Calculated properties

* HfBi2PbO6 [R3]: r²SCAN (remark: doubtful: two programs disagree under PBEsol; without LO-TO splitting) highest zone-center phonon frequency 613 cm-1
* Al2NiPtIr2 [P4mm], on the lattice of Co2PtNiAl2: PET-OMat-S (machine-learned potential) (remark: without LO-TO splitting) highest zone-center phonon frequency 454 cm-1
* AlVZr2N2 [Imm2]: GGA-PBEsol (remark: without LO-TO splitting) highest zone-center phonon frequency 694 cm-1
* K2ZrCl2I4 [C2/m]: GGA-PBEsol (remark: without LO-TO splitting) highest zone-center phonon frequency 314 cm-1
* Ti3Zr3Si2P [P-62m]: GGA-PBEsol (remark: without LO-TO splitting) highest zone-center phonon frequency 414 cm-1
* Cd2ZnSe3 [Cc]: SevenNet-0 (machine-learned potential) (remark: without LO-TO splitting) highest zone-center phonon frequency 191 cm-1
* NaKCsSb [P-3m1], -1.5% uniaxial strain along [11-20]: GGA-PBEsol (remark: without LO-TO splitting) highest zone-center phonon frequency 153 cm-1
* AlCdCrF6 [P312], on the lattice of CrCdInF6: GGA-PBEsol (remark: without LO-TO splitting) highest zone-center phonon frequency 465 cm-1
* GaIn3P2As2 [Amm2], +1.12% shear strain between [100] and [010]: r²SCAN (remark: doubtful: the differences between the cells may be largely numerical noise or rounding; without LO-TO splitting) highest zone-center phonon frequency 328 cm-1
* Ag2Cu3Pt [P-3m1]: r²SCAN (remark: without LO-TO splitting) highest zone-center phonon frequency 223 cm-1
* K4SiGeP4 [I222], +2% uniaxial strain along [001], other dimensions held: r²SCAN (remark: without LO-TO splitting) highest zone-center phonon frequency 444 cm-1
* Sc2LaH3At6 [Cm], on the lattice of LaSc2F3At6: HSE06+D3(BJ) (remark: without LO-TO splitting) highest zone-center phonon frequency 940 cm-1